First-principles data

r²SCAN+D3(BJ)+SOC run on Ga₄NP₂Sb (Pmm2) finished: volume per atom = 19.3 A^3/atom
PET-OMat-S (machine-learned potential) run on indium gallium phosphide In₄GaP₅ (I4̄) finished: C44 = 45.15 GPa, Poisson's ratio ν_H in the Hill approximation = 0.266, calculated Vickers hardness (empirical relation) = 5.148 GPa, longitudinal acoustic velocity (polycrystalline average) = 4.871 km s⁻¹, speed of sound (shear waves, polycrystal) = 2.751 km s⁻¹, Debye temperature from elastic constants = 310.7 K
PBEsol run on Li2PbSe2 (P-3m1) finished: hole effective mass m_h* harmonically averaged over directions = 0.467 m_e, shear modulus (VRH average) = 24.20 GPa, aggregate Young's modulus Y (VRH) = 61.05 GPa, C11 = 71.22 GPa, C12 = 24.43 GPa
r2SCAN run on K2BeGeTe4 (I-4), +1% biaxial strain in the (001) plane finished: strain energy E_s = 0.972 meV per atom, mean biaxial stress (tension positive) = 0.457 GPa
HSE06 run on Sc2SeI4 (I4/mmm), on the lattice of Tl2SeI4 finished: computed E_g = 0.00 eV
PET-OMat-S (machine-learned potential) run on cobalt gallium sulfide CoGaS (Pmn2₁) finished: shear modulus (VRH average) = 58.39 GPa, aggregate Young's modulus Y (VRH) = 147.3 GPa, Poisson's ratio ν_H in the Hill approximation = 0.261, longitudinal acoustic velocity (polycrystalline average) = 5.448 km s⁻¹, speed of sound (shear waves, polycrystal) = 3.097 km s⁻¹, Debye temperature from elastic constants = 419.2 K
r2SCAN run on intermetallic RuAl₂ (I4/mmm), under uniaxial strain of -2.25% in the [110] direction, other dimensions fixed finished: average distance from each atom to its closest neighbor = 2.542 Å, minimum first-shell distance around Ru = 2.542 Å, longest Ru bond length in the first coordination shell = 3.088 Å
HSE06 run on barium tantalum bismuth oxide BaTaBiO₆ (P312) finished: volume per atom = 16.6 A^3/atom
r2SCAN run on Si₂CGe (P3m1), (0001) biaxial strain, ε = +1.6% finished: strain energy E_s = 5.362 meV per atom, mean biaxial stress (tension positive) = 3.630 GPa
LDA run on BaSrAl2Ga2O8 (P-3), +1% biaxial strain in the (0001) plane finished: average electronic part of the relative permittivity = 3.287, long-wavelength refractive index n_∞ averaged over polarisation directions = 1.813, Δn (n_e − n_o) = -0.054
PBEsol run on B4AlSb3As2 (Imm2), +2.25% uniaxial strain along [001], other dimensions held (remark: without LO-TO splitting) finished: ω_max(Γ) = 607 cm-1
MS-B86bl run on intermetallic BaScAu₂ (P4/mmm) finished: volume per atom = 24.7 A^3/atom
optPBE-vdW run on intermetallic Cd₄Al (Immm) finished: volume per atom = 22.2 A^3/atom
HSE06 run on WC-type NbN (P-6m2), -3% uniaxial strain along [11-20] finished: frequency of the lowest Γ-point optical mode (negative values denote imaginary frequencies) = 544.6 cm-1
r2SCAN run on Al4GaP3Se3 (Pmm2) finished: computed E_g = 1.37 eV
PBEsol run on cesium sodium cadmium phosphide Cs₂Na₂CdP₂ (R3̄m) finished: frequency of the lowest Γ-point optical mode (negative values denote imaginary frequencies) = 38.19 cm-1